- S replacing Al at the coincidence heterointerface of Al3Sc(111) and the Ta-terminated (0001) face of WC-prototype TaN, solute at an Al site, 3.6 Å from the interface plane, 0.87 nm² of interface per solute atom, matching 1:4 surface unit cells, rotated 0°, TaN at -1.6% and -1.6% strain: r2SCAN (remark: not checked against measurements; an idealized interface, with no sites tried inside the TaN) segregation energy from a substitutional site in bulk Al3Sc (negative if bound) -0.33 eV
- Sc substituting for Al at the Σ11 (113)[1-10] symmetric tilt grain boundary in L12 Al3Sc, one antisite atom per 1.11 nm²: r2SCAN (remark: not checked against measurements) segregation energy from a substitutional site in bulk Al3Sc (negative if bound) (most stable site) -0.60 eV
- Al substituting for Sc at the coincidence interface of Al3Sc(111) with Si-terminated 3C-SiC(111), substituting on the most compressed Sc site, one antisite atom per 1.16 nm², matched at 4:13 surface cells, rotated by 13.9°, SiC strained by 4.1% and 4.1%: r2SCAN (remark: not checked against measurements; an idealized interface, with no sites tried inside the SiC) segregation energy from a substitutional site in bulk Al3Sc (negative if bound) -1.34 eV
- Si replacing Sc at the coincidence interface of Al3Sc(111) with O-terminated α-quartz SiO2(0001), solute at an Sc site, 3.1 Å from the interface plane, 0.87 nm² of interface per solute atom, matching 3:4 surface unit cells, rotated 30°, SiO2 at 1.7% and 1.7% strain: r2SCAN (remark: not checked against measurements; an idealized interface, with no sites tried inside the SiO2; the partner has distorted; a lower structure may exist) segregation energy from a substitutional site in bulk Al3Sc (negative if bound) -0.71 eV
- P replacing Al at the coincidence heterointerface of Al3Sc(111) and the N-terminated (111) face of TiN, on the most strongly compressed Al site, 0.87 nm²/solute, 1:4 matched surface cells, rotated 0°, TiN strained by -3.4%/-3.4%: r2SCAN (remark: not checked against measurements; an idealized interface, with no sites tried inside the TiN) segregation energy from a substitutional site in bulk Al3Sc (negative if bound) 0.50 eV
- Al substituting for Sc at the metastable form of the coincidence interface of Al3Sc(111) with N-terminated wurtzite AlN(000-1), 4:13 surface-cell coincidence at 13.9° rotation, AlN strained by 3.2% and 3.2%, one antisite atom per 1.16 nm²: RPBE (remark: not checked against measurements; an idealized interface, with no sites tried inside the AlN; the clean interface may be only metastable) segregation energy from a substitutional site in bulk Al3Sc (negative if bound) (most stable site) -1.80 eV
- atom of chlorine replacing aluminum at the coincidence interface joining the (111) face of Al3Sc to the (0001) face of ruthenium, substituting on the most open Al site, one solute atom per 0.87 nm², matched at 3:13 surface cells, rotated by 16.1°, Ru strained by 2.7% and 2.7%: r2SCAN (remark: not checked against measurements; an idealized interface, with no sites tried inside the Ru; the two sides sheared, so it depends on the coverage) segregation energy from a substitutional site in bulk Al3Sc (negative if bound) -0.69 eV
- Cl substituting for Al at the coincidence interface of Al3Sc(111) with two sheets of graphene, solute density one per 0.87 nm², 3:16 coincidence cell, 30° rotation, graphene strained by 1.8% and 1.8%: r2SCAN+rVV10 (remark: not checked against measurements; an idealized interface, with no sites tried inside the graphene; the solute relaxes over 1 Å off that site) segregation energy from a substitutional site in bulk Al3Sc (negative if bound) (most stable site) -2.59 eV